First-principles data

crystal  system  theory  result
the intermediate in the aqueous cleavage of the Si-O bond of Si(OSi(OH)3)2(OH)-OSi(OH)3 (a cluster model of SiO2) by HF  3 further explicit waters, etchant at 1 mol/L, associative path; at this point: adduct  ωB97M-V/SMD//B3LYP-D4  Si–O(leaving group) Wiberg bond index 0.65; partial charge on the central Si from IAO population analysis 1.92 e; q_IAO(leaving O) -1.02 e; Si-F Wiberg bond order (new bond) 0.41
third transition state in the aqueous cleavage of the Si-O bond of Si(OH)2-O in the ring Si(OH)2O(SiH2O)4 (a cluster model of SiO2) by HF with H3O⁺  3 further explicit waters, etchant at 1 mol/L, its parts already together, associative path; at this point: 2 H transfers  ωB97M-V/SMD//B3LYP-D4  Si–O(leaving group) Wiberg bond index 0.44; partial charge on the central Si from IAO population analysis 1.93 e; q_IAO(leaving O) -0.90 e
first intermediate in the aqueous cleavage of the Si-O bond of Si(OH)3-OCH3 (a cluster model of deposited SiO2) by HF  3 further explicit waters, etchant at 1 mol/L, associative path; at this point: adduct  ωB97M-V/SMD//B3LYP-D4  Si–O(leaving group) Wiberg bond index 0.65; partial charge on the central Si from IAO population analysis 1.91 e; q_IAO(leaving O) -0.74 e; Si-F Wiberg bond order (new bond) 0.49
second intermediate in the aqueous cleavage of the Si-O bond of Si(OSiH3)F2-OSiH3 (a cluster model of SiO2) by HF with HCl  3 further explicit waters, etchant at 1 mol/L, its parts already together, associative path; at this point: adduct  ωB97M-V/SMD//B3LYP-D4  Si–O(leaving group) Wiberg bond index 0.41; partial charge on the central Si from IAO population analysis 2.03 e; q_IAO(leaving O) -0.83 e
first intermediate in the aqueous cleavage of the Si-O bond of Si(OH)2F-OSiH3 (a cluster model of SiO2) by HF with H3O⁺  3 further explicit waters, etchant at 1 mol/L, its parts already together, associative path; at this point: adduct  ωB97M-V/SMD//B3LYP-D4  Si–O(leaving group) Wiberg bond index 0.70; partial charge on the central Si from IAO population analysis 1.96 e; q_IAO(leaving O) -1.02 e
aqueous SiF3-OSi(CH3)3  before any attack on the bond shown by the dash  ωB97M-V/SMD//B3LYP-D4  Si–O(leaving group) Wiberg bond index 0.84; partial charge on the central Si from IAO population analysis 2.14 e; q_IAO(leaving O) -1.01 e; highest occupied molecular orbital (HOMO) energy -10.622 eV; LUMO energy (may be a diffuse state) 0.702 eV
intermediate in the aqueous cleavage of the Si-O bond of Si(CH3)(OH)2-OSiH3 (a cluster model of a low-k organosilicate) by water (helped by ethylenediamine)  3 further explicit waters, etchant at 1 mol/L, associative path; at this point: adduct  ωB97M-V/SMD//B3LYP-D4  Si–O(leaving group) Wiberg bond index 0.52; partial charge on the central Si from IAO population analysis 1.75 e; q_IAO(leaving O) -1.05 e
the first intermediate in the aqueous cleavage of the Si-O bond of SiF3-OSi(OH)2F (a cluster model of SiO2) by HF with H3O⁺  3 further explicit waters, etchant at 1 mol/L, its parts already together, associative path; at this point: adduct  ωB97M-V/SMD//B3LYP-D4  Si–O(leaving group) Wiberg bond index 0.66; partial charge on the central Si from IAO population analysis 2.07 e; q_IAO(leaving O) -1.03 e